DFT results

1. cubic Sc2FeGa in #225: r2SCAN mass density 4.96 g/cc, energy above the convex hull of competing phases 145 meV atom⁻¹, cohesion energy 4.21 eV atom⁻¹, density of states at the Fermi energy 0.61 per eV per atom
2. trigonal CdZnS2Cl in #164: rev-vdW-DF2 volume per atom 22.5 Å³/atom
3. AlIrS3 in R3c: r2SCAN volume per atom 16.8 Å³/atom
4. orthorhombic Y3Au4In2 in #38: r2SCAN magnetization M 0.00 μ_B/atom
5. tetragonal BiCoO3 in #87: r2SCAN ΔH_f -1.26 eV atom⁻¹
6. triclinic CoVO3 in #2: r2SCAN+U mass density 5.20 g/cc, energy above the convex hull of competing phases 17 meV atom⁻¹
7. monoclinic La4O5Se2 in #12: r2SCAN+rVV10 magnetization M 0.00 μ_B/atom
8. cubic Ba3IrBr3 in #221: r2SCAN+rVV10 mass density 5.37 g/cc, energy above the convex hull of competing phases 99 meV atom⁻¹, cohesion energy 4.31 eV atom⁻¹
9. monoclinic Ba2BiO3I in #4: r2SCAN+rVV10 volume per atom 24.3 Å³/atom
10. hexagonal Tc3Pd in #194: r2SCAN magnetization M 0.00 μ_B/atom
11. monoclinic BaGe2SeS4 in #5: r2SCANh ΔH_f -0.96 eV atom⁻¹
12. K2PdO2 in Immm: HSE06 volume per atom 16.3 Å³/atom
13. cubic NiAl in #198: derived from the RPA on formation and cohesion (on PBEsol's orbitals) RPA heat of formation per unit mass 1.265 kJ/g
14. orthorhombic BaLu2ZnO5 in #71, spin polarization neglected: PBE calculated minimum direct band gap 3.02 eV
15. trigonal Hf2N2S in #164: r2SCAN calculated minimum direct band gap 2.33 eV
16. Rb2LiScCl6 in Fm-3m: r2SCAN volume per atom 25.7 Å³/atom